{"compound": "Li2PbSn", "space_group": "F-43m", "method": "HSE06", "volume [Å³ per atom]": 24.2}
{"compound": "tetragonal Pd5Ti3", "space_group": "P4/mmm, No. 123", "system": "pressurized to 20 GPa", "method": "MEAM (force field)", "volume [Å³ per atom]": 13.8}
{"compound": "tetragonal Os2TaMg", "space_group": "P4/mmm, No. 123", "method": "vdW-DF", "volume [Å³ per atom]": 16.3}
{"compound": "tetragonal AlTlCs2Cl6", "space_group": "P4/mmm, No. 123", "method": "r2SCAN", "volume [Å³ per atom]": 32.5}
{"compound": "orthorhombic Mo3W2Ta3", "space_group": "Immm, No. 71", "system": "uniaxial strain ε = +2.4% along [010]", "method": "EAM (force field)", "volume [Å³ per atom]": 16.7}
{"compound": "orthorhombic TaMoAsBi", "space_group": "Imm2, No. 44", "method": "r2SCAN", "volume [Å³ per atom]": 21.6}
{"compound": "Sr4Au3Sb", "space_group": "I4/mmm", "method": "HSE06", "volume [Å³ per atom]": 29.7}
{"compound": "orthorhombic NiPdPtFe", "space_group": "Pmm2, No. 25", "system": "-3.6% isotropic strain within the (100) plane", "method": "EAM (force field)", "volume [Å³ per atom]": 12.5}
{"compound": "monoclinic TiWSSe3", "space_group": "C2/m, No. 12", "system": "pressurized to 0.5 GPa", "method": "rev-vdW-DF2", "volume [Å³ per atom]": 20.3}
{"compound": "hexagonal Bi2Ag6Cu", "space_group": "P-62m, No. 189", "method": "SG4", "volume [Å³ per atom]": 19.4}
{"compound": "orthorhombic In4AuAgLa2", "space_group": "Amm2, No. 38", "method": "r²SCAN+rVV10+SOC", "volume [Å³ per atom]": 24.4}
{"compound": "orthorhombic Co4Y3As4", "space_group": "Immm, No. 71", "method": "PBEsol", "volume [Å³ per atom]": 16.3}
{"compound": "Pb2Mg6Se4Te3S", "space_group": "Fmm2", "method": "PET-OMat-S (machine-learned potential)", "volume [Å³ per atom]": 32.1}
{"compound": "cubic AlNb15", "space_group": "Pm-3m, No. 221", "method": "GFN1-xTB (tight binding)", "volume [Å³ per atom]": 18.3}
{"compound": "La2SiO2", "space_group": "I4/mmm", "method": "MACE-MPA-0 (machine-learned potential)", "volume [Å³ per atom]": 21.3}
{"compound": "monoclinic SiH2Br2", "space_group": "C2/c, No. 15", "system": "pressurized to 2 GPa", "method": "rVV10", "volume [Å³ per atom]": 18.8}
{"compound": "orthorhombic FeRb2Se2", "space_group": "Ibam, No. 72", "method": "HISS", "remark": "doubtful: it relaxed to a cell whose proportions differ from the given one's by over 8%", "volume [Å³ per atom]": 33.2}
{"compound": "tetragonal NbTiO4", "space_group": "I-4m2, No. 119", "method": "SevenNet-l3i5 (machine-learned potential)", "volume [Å³ per atom]": 12.7}
{"compound": "triclinic Ni4RuCo3Si4", "space_group": "P-1, No. 2", "system": "+2% isotropic strain within the (100) plane", "method": "MACE-MPA-0 (machine-learned potential)", "volume [Å³ per atom]": 11.5}
{"compound": "tetragonal CoW6Ta", "space_group": "P4/mmm, No. 123", "method": "r²SCAN+rVV10", "volume [Å³ per atom]": 15.5}
{"compound": "triclinic C12H10As2Te2", "space_group": "P1, No. 1", "method": "r²SCAN+D3(BJ)-ATM+SOC", "volume [Å³ per atom]": 13.8}
{"compound": "Hf4C2AsS", "space_group": "P-6m2", "system": "-0.5% uniaxial strain along [0001]", "method": "PBEsol", "volume [Å³ per atom]": 14.9}
{"compound": "orthorhombic AlGaCu2S4", "space_group": "Ama2, No. 40", "method": "HSE06", "volume [Å³ per atom]": 18.9}
{"compound": "WMoS4", "space_group": "Cmm2", "method": "GFN1-xTB (tight binding)", "remark": "doubtful: it relaxed to a cell whose proportions differ from the given one's by over 8%", "volume [Å³ per atom]": 17.4}